Simulation summary

* TaCl4 [C2/m], neutral Cl vacancy (site 2 of 3), 40-atom cell: r²SCAN+D3(BJ) total magnetic moment per cell 1 μB, largest local magnetic moment (spin contribution) 0.123 μB
* Pt1 Sb1 Se1(010) [Pmn2_1], 10.3 Å slab: optB88-vdW (remark: doubtful: it includes the strain energy of another functional's geometry) surface energy 1.46 J/m2
* Br1 H1 K2 O1(100) [P2_1/m], 6.3 Å slab: r2SCAN meta-GGA ionisation energy 4.70 eV
* MgZnSi2P4 [I-4]: r2SCAN meta-GGA G_Hill 46.78 GPa, Young's modulus E in the Hill approximation 118.7 GPa, stiffness matrix element C11 132.2 GPa, stiffness matrix element C12 59.22 GPa, stiffness matrix element C13 67.13 GPa, stiffness matrix element C33 120.2 GPa
* Ni3Sn [I4/mmm]: r2SCAN meta-GGA electronic density of states near the Fermi level (within about 0.2 eV) 0.613 states/eV per atom, mean magnitude of the group velocity on the Fermi surface 4.133 10⁵ m/s
* Co1 Ru1 Y2 [Fm-3m]: r2SCAN meta-GGA volume 19.0 Å³ per atom
* V1 Zn8 [I4/mmm]: r²SCAN+rVV10 total magnetic moment per atom 0.21 μB/atom
* Au1 Cu1 Ga1 Sc1(110) [F-43m], 6.7 Å slab: HSE06 hybrid DFT calculated energy band gap 0.00 eV
* N4 Ta1 Ti4(100) [I4/m], 10.0 Å slab: HISS (remark: doubtful: it includes the strain energy of another functional's geometry) surface energy 2.51 J/m2
* S2 Se2 V1 Zr1 [P2/m], 2D slab, layer number N = 1: TASK total magnetic moment per atom 0.18 μB/atom
* PbS2 [Pa-3], (001) surface, 10.3 Å film: HSE06 hybrid DFT ionisation energy 4.50 eV
* F5 K1 N2 O2 S1 [P2_1/m], substitutional P on the S site, substituted fraction x = 1/4: evGW0@r²SCAN calculated HOMO-LUMO energy gap ΔE_HL 4.524 eV